Computed values

initially bare W(110), then modified (added Cl: 4.7 per nm²), recoil ejection of W from the surface, kick along the outward normal to the W atom, which has 10 W-W and 2 W-Cl bonds to the surface and lies 1.83 Å below the highest atom, 0.85 nm² cell at 0 K, one trajectory after a recoil of 13.31 eV by r²SCAN molecular dynamics -> normal kinetic energy of the W atom at 15.08 fs 11.56 eV, normal kinetic energy of the W atom at 31.74 fs 8.09 eV, normal kinetic energy of the W atom at 47.96 fs 6.27 eV, normal kinetic energy of the W atom at 70.16 fs 4.68 eV, normal kinetic energy of the W atom at 95.94 fs 3.25 eV, normal kinetic energy of the W atom at 122.73 fs 2.26 eV